Calculations on Hf5Te4Se4 (C2/m, no. 12) with MACE-MPA-0 (machine-learned potential) yield a v_t (polycrystal) of 1.879 km s⁻¹ and a θ_D from elastic constants of 209.2 K.
Calculations on YBiSb4O8BrCl (I4mm) with r²SCAN yield a v_t (polycrystal) of 2.559 km s⁻¹ and a θ_D from elastic constants of 334.4 K.
With PBEsol, we obtain for NiPdCo2 (P-6m2, no. 187) a v_t (polycrystal) of 2.986 km s⁻¹ and a θ_D from elastic constants of 439.3 K.
With PET-OMat-S (machine-learned potential), we obtain for Ti4Zr3HfGe4 (Amm2, no. 38) a v_t (polycrystal) of 2.902 km s⁻¹ and a θ_D from elastic constants of 367.5 K.
With Stillinger-Weber (force field), we obtain for ZnHg2Se2Te (P1) a v_t (polycrystal) of 1.689 km s⁻¹ and a θ_D from elastic constants of 185.6 K.
Calculations on In2Mg4AsPN8 (Pm, no. 6) with PET-OMat-S (machine-learned potential) yield a v_t (polycrystal) of 4.088 km s⁻¹ and a θ_D from elastic constants of 580.1 K.
Calculations on Ti2Cs2TeSe3 (P1, no. 1) with HSE06 yield a v_t (polycrystal) of 1.218 km s⁻¹ and a θ_D from elastic constants of 119.9 K.
With r²SCAN, we obtain for Sn6NiCoFe4 (Immm, no. 71) (remark: doubtful) a v_t (polycrystal) of 2.301 km s⁻¹ and a θ_D from elastic constants of 291.0 K.